DFT results

unsupported 8-cation-layer (110) slab cleaved from ferroelectric o-Hf0.5Zr0.5O2 (Pca21), polar axis c, Hf and Zr in alternate planes, in-plane lattice relaxed, with areas as cut, bare; r²SCAN+rVV10 (remark: this method missed its lab check); Δd_1,2/d_bulk (cation layers counted from the surface, average of both surfaces): -18.5 %; Δd_2,3/d_bulk (cation layers counted from the surface, average of both surfaces): 8.2 %; Δd_3,4/d_bulk (cation layers counted from the surface, average of both surfaces): -6.3 %; Δd_4,5/d_bulk (cation layers counted from the surface, average of both surfaces): 3.4 %
I41/amd TiO2 (anatase) as a freestanding (100) slab 6 cation layers thick, bare; r²SCAN+rVV10 (remark: this method missed its lab check); Δd_1,2/d_bulk (cation layers counted from the surface, average of both surfaces): -16.0 %; Δd_2,3/d_bulk (cation layers counted from the surface, average of both surfaces): 14.4 %; Δd_3,4/d_bulk (cation layers counted from the surface, average of both surfaces): -12.4 %
freestanding (100)-oriented film of rocksalt MgO (Fm-3m, 8 cation layers thick), 2×2 cell, with 4 HF taken up on each face per 35 Å² cell; r²SCAN+rVV10 (remark: not checked against measurements; it may have no barrier to the lower form; sensitive to the arrangement of H; only metastable); bulk-referenced out-of-plane strain between cation planes 1 and 2 (labeled from the higher-vacuum-level side): 8.1 %; bulk-referenced out-of-plane strain between cation planes 2 and 3 (labeled from the higher-vacuum-level side): -1.0 %; bulk-referenced out-of-plane strain between cation planes 3 and 4 (labeled from the higher-vacuum-level side): 0.3 %; bulk-referenced out-of-plane strain between cation planes 4 and 5 (labeled from the higher-vacuum-level side): 0.1 %; bulk-referenced out-of-plane strain between cation planes 5 and 6 (labeled from the higher-vacuum-level side): 0.1 %; bulk-referenced out-of-plane strain between cation planes 6 and 7 (labeled from the higher-vacuum-level side): -0.1 %
free-standing (0001) film of 4 cation layers cut from hexagonal (P-3m1) La2O3, indexed on a 3.9 × 3.9 × 6.1 Å cell, in-plane lattice relaxed, with areas as cut, bare; r²SCAN+rVV10 (remark: this method missed its lab check); Δd_1,2/d_bulk (cation layers counted from the surface, average of both surfaces): 2.9 %; Δd_2,3/d_bulk (cation layers counted from the surface, average of both surfaces): 2.3 %
a free-standing (101) film of 12 cation layers cut from polar orthorhombic (Pca21) ZrO2, polar axis c, with 3 H2O taken up on each face and 1 × (H⁺ taken off on the positive face and H⁺ added on the negative face) per 37 Å² cell; r²SCAN+rVV10 (remark: not checked against measurements); cation layer 1–2 spacing change vs. bulk (layer 1 at the positive polar face): -9.6 %; cation layer 2–3 spacing change vs. bulk (layer 1 at the positive polar face): 4.5 %; cation layer 3–4 spacing change vs. bulk (layer 1 at the positive polar face): -2.1 %; cation layer 4–5 spacing change vs. bulk (layer 1 at the positive polar face): 0.3 %; cation layer 5–6 spacing change vs. bulk (layer 1 at the positive polar face): -0.2 %; cation layer 6–7 spacing change vs. bulk (layer 1 at the positive polar face): -0.1 %
(11-20)-cut slab of B4 (wurtzite, P63mc) ZnO with 5 cationic layers and vacuum on both sides, bare; r²SCAN+rVV10 (remark: this method missed its lab check); Δd_1,2/d_bulk (cation layers counted from the surface, average of both surfaces): -16.2 %; Δd_2,3/d_bulk (cation layers counted from the surface, average of both surfaces): 2.5 %
β-Ga2O3 film (C2/m phase, (001) orientation, free-standing, 6 cation layers), indexed on a 12.2 × 3.0 × 5.8 Å cell, 2×1 cell, with 2 × (O replaced by NH) on each face per 37 Å² cell; r²SCAN+rVV10 (remark: not checked against measurements); Δd_1,2/d_bulk (cation layers counted from the surface, average of both surfaces): 4.9 %; Δd_2,3/d_bulk (cation layers counted from the surface, average of both surfaces): -0.7 %; Δd_3,4/d_bulk (cation layers counted from the surface, average of both surfaces): -0.1 %
free-standing (101) slab of tetragonal (P42/nmc) HfO2 with 5 cation layers, indexed on a 3.6 × 3.6 × 5.2 Å cell, with 3 HCl taken up on each face per 45 Å² cell; r²SCAN+rVV10 (remark: not checked against measurements; it may have no barrier to the lower form; only metastable); Δd_1,2/d_bulk (cation layers counted from the surface, average of both surfaces): 2.6 %; Δd_2,3/d_bulk (cation layers counted from the surface, average of both surfaces): 0.9 %
(110) slab in vacuum with 6 cation layers cleaved from bulk α-PbO2-type SnO2 (space group Pbcn), indexed on a 4.7 × 5.7 × 5.2 Å cell, bare; r²SCAN+rVV10 (remark: this method missed its lab check); Δd_1,2/d_bulk (cation layers counted from the surface, average of both surfaces): -0.5 %; Δd_2,3/d_bulk (cation layers counted from the surface, average of both surfaces): -0.3 %; Δd_3,4/d_bulk (cation layers counted from the surface, average of both surfaces): -0.1 %
freestanding Al2O3 thin film with (001) surfaces and 6 cation layers derived from the bulk θ structure (C2/m), indexed on a 11.8 × 2.9 × 5.6 Å cell, 2×1 cell, with 1 × (O replaced by 2 Cl) on each face per 34 Å² cell; r²SCAN+rVV10 (remark: not checked against measurements); Δd_1,2/d_bulk (cation layers counted from the surface, average of both surfaces): 7.6 %; Δd_2,3/d_bulk (cation layers counted from the surface, average of both surfaces): 0.5 %; Δd_3,4/d_bulk (cation layers counted from the surface, average of both surfaces): -0.1 %
(001) slab in vacuum with 8 cation layers cleaved from bulk α-PbO2-type GeO2 (space group Pbcn), indexed on a 4.3 × 5.3 × 4.8 Å cell, bare; r²SCAN+rVV10 (remark: this method missed its lab check); Δd_1,2/d_bulk (cation layers counted from the surface, average of both surfaces): 1.9 %; Δd_2,3/d_bulk (cation layers counted from the surface, average of both surfaces): 0.6 %; Δd_3,4/d_bulk (cation layers counted from the surface, average of both surfaces): -0.2 %; Δd_4,5/d_bulk (cation layers counted from the surface, average of both surfaces): 0.1 %